DFT results

VCrBr6, 2D slab | PET-OMat-S (machine-learned potential) (remark: doubtful: the cell and its end members may not have kept one structure) | energy of mixing from CrBr3 and VBr3 as such sheets 6.513 meV/atom